CsLaTeBr₂ (space group Cmcm, No. 63); r2SCAN+rVV10; convex hull distance ΔE_hull: 87 meV atom⁻¹; crystal binding energy relative to isolated atoms: 4.09 eV per atom; mass per unit volume: 4.47 g/cm3; formation enthalpy with spin-orbit coupling: -1.996 eV per atom
In₇Bi₃ (space group Cmmm, No. 65); r2SCAN+rVV10; imaginary dielectric function ε_2 (interband only) at 3 eV: 10; imaginary dielectric function ε_2 (interband only) at 5 eV: 2.2
ZrFeAl₅ (space group P4/mmm, No. 123); r²SCAN (remark: metallic, and in good metals electrons carry most of the heat); bulk-to-shear modulus ratio: 1.32; longitudinal acoustic velocity: 7.28 km s⁻¹; S-wave velocity V_S: 4.47 km s⁻¹; average sound velocity: 4.93 km s⁻¹; Debye temperature T_D: 580 K; glass limit of κ_lat: 1.4 W/mK
Zn₉Ga₂Al (space group P4/mmm, No. 123); r²SCAN; mean Bader effective charge Q_B of Zn: -0.05 e; mean Bader effective charge Q_B of Ga: -0.12 e; mean Bader effective charge Q_B of Al: 0.73 e